With transition-state theory on optB88-vdW//r2SCAN+rVV10, we obtain for the reaction AlMe2(OiPr) → AlC4H10O* + CH3* (AlMe2(OiPr) = isopropoxodimethylaluminium) at a full inhibitor layer of aniline (bound by aniline → C6H6N* + ½ H2; 2.7 per nm²) on bare W(110) surface (in-plane cell area 1.48 nm², pressure of the gas 10 Pa) (remark: not checked against measurements; an unconfirmed saddle; the inhibitors move aside, over an unknown barrier; the product can fall back, so it assumes a further step that takes 1 s; the top may be a constrained point on the way into the layer; with estimated vibrations) a log₁₀ of the net reaction rate per surface site (s⁻¹) at 150 °C, side reactions ignored of -12.2, a log₁₀ of the net reaction rate per surface site (s⁻¹) at 250 °C, side reactions ignored of -12.6 and a log₁₀ of the net reaction rate per surface site (s⁻¹) at 350 °C, side reactions ignored of -13.1. With transition-state theory on r2SCAN+rVV10, we obtain for bis(ethylcyclopentadienyl)ruthenium adsorbed on a full inhibitor layer of phenol (bound by phenol + OH* → C6H5O* + H2O; 4.1 per nm²) on amorphous SiO2 surface with an OH density of 4.1 nm⁻² (in-plane cell area 1.45 nm², pressure of the gas 10 Pa) (remark: not checked against measurements; one patch of a glass that a learned potential made; the slab has a lower form; with estimated vibrations) a base-10 logarithm of the equilibrium fractional coverage of the intact adsorbate at 250 °C, without reactions of -6.4. With transition-state theory on HSE06-D3(BJ)//r2SCAN+rVV10, we obtain for HfCl4 adsorbed on a full inhibitor layer of butyltrihydroxysilane (bound by Si(nBu)(OH)3 + OH* → SiC4H11O3* + H2O; 4.2 per nm²), less one molecule per cell, on amorphous HfO2 surface with an OH density of 6.7 nm⁻² (in-plane cell area 1.19 nm², pressure of the gas 10 Pa) (remark: not checked against measurements; one patch of a glass that a learned potential made; the reference layer relaxed to a lower form; with estimated vibrations) a base-10 logarithm of the equilibrium fractional coverage of the intact adsorbate at 250 °C, without reactions of 0.0. Calculations on the reaction Ru(chd)(CO)3 → Ru(chd)(CO)2* + CO* (Ru(chd)(CO)3 = tricarbonyl(1,3-cyclohexadiene)ruthenium) at a full inhibitor layer of aniline (bound by aniline → C6H6N* + ½ H2; 5.4 per nm²), less one molecule per cell, on bare Cu(111) surface (in-plane cell area 1.48 nm², pressure of the gas 10 Pa) with transition-state theory on r2SCAN+rVV10 (remark: not checked against measurements; from a constrained structure, not a true saddle; the final products' energy is unknown; with estimated vibrations) yield a log₁₀ of the net reaction rate per surface site (s⁻¹) at 150 °C, side reactions ignored of -33.3, a log₁₀ of the net reaction rate per surface site (s⁻¹) at 250 °C, side reactions ignored of -27.3 and a log₁₀ of the net reaction rate per surface site (s⁻¹) at 350 °C, side reactions ignored of -23.1. Calculations on the reaction C2H3O2* + H2 → AcOH + H* at a full inhibitor layer of acetic acid (bound by AcOH → C2H3O2* + ½ H2; 5.6 per nm²) on clean TiN(100) surface (surface cell area 1.78 nm²) with r2SCAN+rVV10 (remark: this method missed its lab check on layers' densities and losses; a lower path may exist; the saddle may be that of another motion; the top comes before the co-reactant splits) yield a barrier height measured from the adsorbed state of 1.22 eV and an apparent barrier (transition state vs. separated reactants) of 1.11 eV. With rev-vdW-DF2//r2SCAN+rVV10, we obtain for HfCl4 adsorbed on a full inhibitor layer of (dimethylamino)dimethyl(octyl)silane (bound by SiMe2(nOct)(NMe2) → SiC12H28N* + ½ H2; 1.9 per nm²), less one molecule per cell, on bare Ru(0001) surface (surface cell area 1.57 nm²) (remark: not checked against measurements; it binds more strongly between the inhibitors; the reference layer relaxed to a lower form) an adsorption energy of the intact molecule, negative when bound of -0.41 eV. Calculations on the reaction Ru(C5H5)* + H2 → RuH(C5H5)* + H* (with that H on an atom that held the fragment) on β-Si3N4(0001) with 6.0 OH and 6.0 NH per nm², carrying the product of O-H* + RuCp2 → O-Ru(C5H5)* + CpH (1.50 nm² cell, gas at 10 Pa) with transition-state theory on optB88-vdW//r2SCAN+rVV10 (remark: not checked against measurements; a higher saddle may lie on the way; an unconfirmed saddle; from a constrained structure, not a true saddle; the product can fall back, so it assumes a further step that takes 1 s; the slab has a lower form) yield a log₁₀ of the net reaction rate per surface site (s⁻¹) at 150 °C, side reactions ignored of -12.7, a log₁₀ of the net reaction rate per surface site (s⁻¹) at 250 °C, side reactions ignored of -12.4, a log₁₀ of the net reaction rate per surface site (s⁻¹) at 350 °C, side reactions ignored of -12.2 and a log₁₀ of the net reaction rate per surface site (s⁻¹) at 450 °C, side reactions ignored of -12.1. With r2SCAN+rVV10, we obtain for MoO2Br2 adsorbed on a full inhibitor layer of butanethiol (bound by BuSH → C4H9S* + ½ H2; 5.9 per nm²) on bare Mo(110) surface (surface cell area 1.54 nm²) (remark: not checked against measurements; it binds more strongly between the inhibitors; the adsorbed precursor is ionized, so this holds only at about one per cell) an adsorption energy of the intact molecule, negative when bound of -0.83 eV. Calculations on the reaction O-H* + GaCl3 → O-GaCl2* + HCl on amorphous Al2O3 surface with an OH density of 7.2 nm⁻² (in-plane cell area 1.11 nm², pressure of the gas 10 Pa) with transition-state theory on rev-vdW-DF2//r2SCAN+rVV10 (remark: not checked against measurements; one patch of a glass that a learned potential made; other bonds change too; the slab has a lower form) yield an activation energy from the local Arrhenius slope for gaseous product desorption at 250 °C of 0.26 eV and a log10 of the rate coefficient for desorption of the gaseous product in s⁻¹ at 250 °C of 12.5.